CoAl2O4 (Fd-3m)
functional: r2SCAN+U
lead of parallel spins over the best other order: -11 meV per magnetic atom